| crystal | theory | remark | reaction enthalpy at 298 K [kJ/mol] |
|---|---|---|---|
| vapor-phase abstraction reaction of B(CH3)3 with chlorine atoms producing B(CH2)(CH3)2 and HCl | PBE0-D3(BJ)//ωB97X-D3(BJ) | - | -33.3 |
| the gas-phase insertion TaBr5 + GeH2 → Ta(GeH2Br)Br4 | CCSD(T)//ωB97X-D3(BJ) | the same calculation in ωB97M-V missed its lab check on transition metals' reaction enthalpies; the bond is only partly broken in the product | -172.0 |